Crystal & Space group & System & Functional & Mean distance from Ni to its 12 nearest neighbours [Å] & Mean distance from Pd to its 12 nearest neighbours [Å] \\
\hline
Sn$_2$PdNiCu$_2$Ag$_2$ & Pm & superlattice with a 1 + 1 repeat & GGA-PBEsol & 2.787 & 2.798 \\